Calculated properties

r2SCAN+rVV10 gives rhombohedral Sr₃Sb₂O₃Te₃ [R3m] a computed band gap of 1.2 eV.

HSE06 predicts that PtSnSe [Pca21] has a computed band gap of 0.7 eV.

r2SCAN+rVV10 predicts that cubic CdZr₂Te [Fm-3m] has a computed band gap of 0.0 eV.

HSE06+D3 predicts that IrO3 [Cmcm] has a computed band gap of 0.0 eV.

HSE06 predicts that orthorhombic PdBaTe₂ [Cmcm] has a computed band gap of 0.2 eV.

HSE06 gives LiCaH3 [Pm-3m] a computed band gap of 2.2 eV.

HSE06 gives tetragonal Mo₂InLaO₈ [P4/nnc] a computed band gap of 3.7 eV.

G0W0 with spin-orbit coupling gives monoclinic Hg₂WO₄ (mercurous tungstate) [C2/c] a computed band gap of 3.0 eV.

GW (G₀W₀@r2SCAN) gives orthorhombic Zr₂ScO₅Br [Pmn2₁] a computed band gap of 4.9 eV.

r²SCAN predicts that Cs2BaF4 [Pbam] has a computed band gap of 6.2 eV.

r²SCAN gives trigonal Pd₃P₂S₈ (palladium thiophosphate) [P-3m1] a computed band gap of 1.8 eV. Experimentally, Pd3P2S8 (P-3m1) has an optical gap of 2.2 eV (approximate value).

HSE06 predicts that half-Heusler CoHfSb has a computed band gap of 1.5 eV.